{"formula": "Ir(cyclo[CCH₂CH₂CHCHCH₂CH₂CH])Cp on the Ir(100) surface", "xc": "rev-vdW-DF2", "remark": "an adsorbate's ring lies on the surface, and has nearly left its metal", "net Bader charge on the adsorbate [e]": 0.00, "work function change on adsorption (one adsorbate per 1.86 nm²) [eV]": -1.26, "highest harmonic wavenumber of the adsorbate [cm-1]": 3036}